Task: estimate the HSE06 hybrid DFT result for a (001)-oriented orthorhombic TaMo surface (space group Pmmm, orthorhombic) (film thickness 11.4 Å).
Answer: work function Φ 4.89 eV

Q: What does MACE-MPA-0 (machine-learned potential) give for a neutral vacant niobium site (Va_Nb) in tetragonal Zr2NbCN2 (space group I4/mmm, tetragonal) (30-atom supercell, referenced to the pure elements)?
A: The formation energy E_f is 3.68 eV.

Task: estimate the SOGGA result for substitutional ruthenium on the iridium site (Ru_Ir) in rhombohedral RbIrTe2 (space group R-3m, rhombohedral) (1 out of 7).
Answer: theoretical largest energy gap near the Fermi level 0.704 eV and theoretical energy gap between occupied and unoccupied states 0.000 eV

Q: What does r2SCAN meta-GGA give for substitutional vanadium on the silicon site in monoclinic Si2CN4 (space group Pc, monoclinic) (1 out of 8) (remark: doubtful: two programs disagree under PBEsol)?
A: The largest local magnetic moment (spin contribution) is 0.967 Bohr magnetons.

Task: estimate the GGA-PBEsol result for substitutional iodine on the tellurium site (I_Te) (site 1 of 2) in monoclinic MgCu2SiSTe3 (space group Cm, monoclinic) (1 out of 12) (remark: doubtful).
Answer: total spin moment ms of the cell 0.333 Bohr magnetons and largest local magnetic moment (spin contribution) 0.075 Bohr magnetons

Task: estimate the HSE06 hybrid DFT result for Sn substituting for Al (site 3 of 3) in In3Al3P5Sb (space group Pm) (1 in 6) (remark: doubtful).
Answer: theoretical largest energy gap near the Fermi level 0.454 eV

Task: estimate the vdW-DF-cx result for a sheet of Sb4S3Te3 (space group P2/m) (3 layers).
Answer: ionization potential (IP) 4.99 eV

Task: estimate the HSE06 hybrid DFT result for CdPbO3 (space group R-3).
Answer: theoretical band-gap energy 1.26 eV

Task: estimate the HSE06 hybrid DFT result for MgHfSn2 (space group R-3m).
Answer: density of electronic states g(E) within roughly 0.2 eV on either side of the Fermi level 0.323 states/eV per atom and average Fermi velocity 9.351 10⁵ m/s

Task: estimate the GGA-PBEsol result for substitutional nitrogen on the oxygen site (N_O) in cubic HoOH (space group F-43m, cubic) (N doping level: 12.5%).
Answer: theoretical largest energy gap near the Fermi level 0.399 eV and theoretical energy gap between occupied and unoccupied states 0.000 eV

Q: What does GGA-PBEsol give for substitutional bismuth on the tellurium site (Bi_Te) (site 1 of 3) in a sheet of V2Te3 (Bi doping level: 8.33%)?
A: The density of electronic states g(E) within roughly 0.4 eV on either side of the Fermi level is 0.619 states/eV per atom.

Q: What does PBEsol+DMFT give for trigonal CaRu2O6 (space group P-31m, trigonal)?
A: The largest long-lived d-shell local moment in the paramagnetic state is 0.864 Bohr magnetons and the max. d-shell μ_inst is 1.888 Bohr magnetons.

Task: estimate the r2SCAN+rVV10 result for monoclinic Ra2Mg2SbPH2 (space group Pm, monoclinic) (remark: doubtful: it includes the strain energy of another functional's geometry).
Answer: ΔH_mix relative to RaMgPH (P3m1) and RaMgSbH (P3m1) 9.108 meV/atom

Task: estimate the GGA-PBEsol result for a (010)-oriented orthorhombic Au3In5Sb surface (space group Imm2, orthorhombic) (film thickness 13.9 Å).
Answer: work function Φ 4.28 eV

Task: estimate the DFT-LDA result for neutral antisite barium on the lanthanum sublattice (Ba_La) in trigonal BaLa2Se3 (space group P-3m1, trigonal) (24-atom supercell, referenced to the pure elements) (remark: doubtful: it includes the strain energy of another functional's geometry).
Answer: formation energy E_f -0.12 eV

Task: estimate the GGA-PBEsol result for Sb substituting for As in Al2PAs (space group R-3m) (25% Sb).
Answer: density of electronic states g(E) within roughly 0.4 eV on either side of the Fermi level 0.292 states/eV per atom

Q: What does HSE06 hybrid DFT give for Sb substituting for S (next to 5 Cd and 1 Sn) in Cd3SnS4 (space group P4/mmm) (1 in 16)?
A: The density of electronic states g(E) within roughly 0.4 eV on either side of the Fermi level is 0.096 states/eV per atom.

Task: estimate the HSE06 hybrid DFT result for a (010) film of BeZnS2 (about 12 Å thick ({10-10} on the underlying hexagonal axes), with Te for the outermost S).
Answer: EA 2.57 eV

Q: What does r2SCAN meta-GGA give for a (100)-oriented tetragonal CaNiCN surface (space group P4/nmm, tetragonal) (film thickness 6.8 Å)?
A: The mean nearest-neighbour (NN) spacing is 1.755 Å, the distance between the top and bottom atomic planes of the slab is 5.206 Å and the minimum atomic pair distance r_min is 1.249 Å.

Task: estimate the HSE06 hybrid DFT result for substitutional germanium on the aluminum site (Ge_Al) in chalcopyrite copper aluminum telluride (1 out of 8).
Answer: theoretical largest energy gap near the Fermi level 0.894 eV and theoretical energy gap between occupied and unoccupied states 0.000 eV
In experiments on undoped CuAlTe2 (I-42d), the band gap is 2.06 eV (approximate).

Task: estimate the MACE-MPA-0 (machine-learned potential) result for neutral antisite scandium on the cobalt sublattice (Sc_Co) in C15 ScCo2 (in the scandium-rich limit, using a cell of 24 atoms).
Answer: formation energy E_f 1.00 eV

Q: What does r2SCAN+D3(BJ)-ATM give for a (001)-oriented tetragonal Zr2O surface (space group P42/mnm, tetragonal) (film thickness 6.5 Å)?
A: The density of electronic states g(E) within roughly 0.2 eV on either side of the Fermi level is 0.672 states/eV per atom.

Task: estimate the GGA-PBEsol result for a neutral vacant titanium site (Va_Ti) in rhombohedral Ti2V2W3 (space group R-3m, rhombohedral) (28-atom supercell, referenced to the pure elements).
Answer: formation energy E_f 3.09 eV

Task: estimate the GGA-PBEsol result for a (100)-oriented tetragonal MgAg2GeSe4 surface (space group I-4, tetragonal) (film thickness 8.9 Å).
Answer: EA 4.62 eV

Task: estimate the PET-OMat-S (machine-learned potential) result for tetragonal Ba2TiSe4 (space group I4/mmm, tetragonal).
Answer: cell volume per atom 29.6 Å³/atom

Q: What does r2SCAN meta-GGA give for substitutional hafnium on the gadolinium site (Hf_Gd) in cubic GdIr2 (space group Fd-3m, cubic) (1 out of 8)?
A: The density of electronic states g(E) within roughly 0.4 eV on either side of the Fermi level is 0.710 states/eV per atom, the spin polarisation near the Fermi level is 7.86 %, the total spin moment ms of the cell is 49.44 Bohr magnetons and the largest local magnetic moment (spin contribution) is 6.843 Bohr magnetons.

Q: What does HSE06 hybrid DFT give for a neutral vacant molybdenum site (Va_Mo) in monoclinic LiLa2MoO6 (space group P21/c, monoclinic) (supercell of 40 atoms)?
A: The theoretical largest energy gap near the Fermi level is 1.529 eV, the theoretical energy gap between occupied and unoccupied states is 1.529 eV and the total spin moment ms of the cell is 2 Bohr magnetons.

Task: estimate the GGA-PBEsol result for the (11-20) surface of MoZnInF6 (space group P312) (11.0 Å film).
Answer: net spin moment 0.33 μ_B/atom

Q: What does HSE06 hybrid DFT give for monoclinic ordered Mg0.5Hg0.5Se (space group P21/m, monoclinic)?
A: The theoretical largest energy gap near the Fermi level is 1.261 eV and the theoretical energy gap between occupied and unoccupied states is 1.261 eV.

Task: estimate the GGA-PBEsol result for neutral antisite scandium on the zinc sublattice (Sc_Zn) in cubic ScCoPdZn (space group F-43m, cubic) (supercell of 32 atoms).
Answer: density of electronic states g(E) within roughly 0.4 eV on either side of the Fermi level 0.539 states/eV per atom

Q: What does r2SCAN meta-GGA give for the (10-10) surface of ThIrAl (space group P-62m) (12.3 Å film)?
A: The density of electronic states g(E) within roughly 0.2 eV on either side of the Fermi level is 0.682 states/eV per atom.

Task: estimate the DFT-LDA result for tetragonal Ce2InGe2 (space group P4/mbm, tetragonal) (remark: doubtful: it includes the strain energy of another functional's geometry).
Answer: enthalpy of formation -0.61 eV per atom